Simulation summary

- TaMo2S3Se3 (space group Cm, monoclinic), +1.5% (001) biaxial strain: r2SCAN+D3(BJ) volume per atom 20.1 Å^3/atom
- NbWMoS6 (space group P3m1, trigonal): vdW-DF3-opt1 density of states N(E) averaged over approximately E_F ± 0.2 eV 0.298 states/eV per atom
- LuAgSSe (space group C2/m, monoclinic): TM reciprocal of the direction-averaged inverse hole effective mass 0.370 mₑ
- CaMgPF (space group P4/nmm, tetragonal): LDA (VWN) (remark: doubtful) reciprocal of the direction-averaged inverse hole effective mass 0.663 mₑ